Computed values

With RPBE, we obtain for a neutral S-site vacancy in LuSH (P4/nmm, No. 129) (supercell size: 24 atoms) (remark: doubtful) a total magnetization of the cell of 0.155 Bohr magnetons and a max. atomic spin moment ms of 0.006 Bohr magnetons.
Calculations on a neutral S-on-Cu antisite in sulvanite-type Cu3TaS4 (supercell size: 32 atoms) with GGA-PBE yield a total magnetization of the cell of 0.997 Bohr magnetons and a max. atomic spin moment ms of 0.178 Bohr magnetons.